First-principles data

At the DFT-r2SCAN level, tetragonal CrNi2Ir in I-4m2, tetragonal shows a magnetic moment of 0.00 μ_B/atom.
According to DFT-r2SCAN, tetragonal Ti3Mn4Ru2Ge3 in I4/mmm, tetragonal has a magnetic moment of 0.00 μ_B/atom.
According to DFT-r2SCAN, tetragonal Nb5Co3 in P4/mmm, tetragonal has a magnetic moment of 0.65 μ_B/atom.
At the r2SCAN+rVV10 level, triclinic Mn2VTe5 in P1, triclinic shows a magnetic moment of 1.14 μ_B/atom.
According to DFT-r2SCAN, orthorhombic TmSc3O6 in Ibca, orthorhombic (remark: 4f moments left out) has a magnetic moment of 0.00 μ_B/atom.
According to DFT-r2SCAN, hexagonal CaMnSn in P-62m, hexagonal has a magnetic moment of 0.00 μ_B/atom.
At the r2SCAN+rVV10 level, hexagonal Ca3C3Te in P-6m2, hexagonal shows a magnetic moment of 0.00 μ_B/atom.
At the r2SCAN+rVV10 level, orthorhombic ordered In0.5Al0.5Bi in Pna2_1, orthorhombic shows a magnetic moment of 0.00 μ_B/atom.
According to r2SCAN+U, NiHf2O6 in P-1 has a magnetic moment of 0.00 μ_B/atom.
At the r2SCAN+rVV10 level, rhombohedral Sr3(BO3)2 in R-3c, rhombohedral shows a magnetic moment of 0.00 μ_B/atom.
At the DFT-r2SCAN level, hexagonal LaPtAl in P-6m2, hexagonal shows a magnetic moment of 0.00 μ_B/atom.
According to DFT-PBEsol, Mn10Ga3Ge3 in P-62m has a magnetic moment of 1.61 μ_B/atom.
At the r2SCAN+U+rVV10 level, AuCr2SbO4 in R3 shows a magnetic moment of 0.00 μ_B/atom.
According to DFT-r2SCAN, orthorhombic LaMoN3 in Ama2, orthorhombic has a magnetic moment of 0.00 μ_B/atom.
At the DFT-PBEsol level, orthorhombic CoPd5Si3 in Amm2, orthorhombic shows a magnetic moment of 0.00 μ_B/atom.
According to DFT-r2SCAN, rhombohedral Ru4C in R-3m, rhombohedral has a magnetic moment of 0.00 μ_B/atom.